We ran PBEsol on r2SCAN+rVV10 geometries on (0001)-oriented wurtzite Al$_{0.67}$Sc$_{0.33}$N between shorted (111)-oriented platinum electrodes (8 cation planes thick, ordered alloy with zigzag chains of the rarer cation, fcc Pt strained to fit the film, abrupt single-domain model, polarized from bottom to top, with one N moved from the film's outermost layer into the electrode at the top interface, one per 55 Å², neutral cell) (remark: not checked against measurements) and found that its net energy of relocating that N atom into the electrode is 2.81 eV. When a shorted metal-insulator-metal capacitor with WSi$_{2}$(110) electrodes and a wurtzite AlN(0001) dielectric (8 cation planes thick, tetragonal WSi2 strained to fit the film, abrupt single-domain model, polarized from bottom to top, with one N moved from the film's outermost layer into the electrode at the bottom interface, one per 75 Å², neutral cell) is calculated with PBEsol on r2SCAN+rVV10 geometries (remark: not checked against measurements; an electrode reconstructed), the net energy of relocating that N atom into the electrode is 2.84 eV.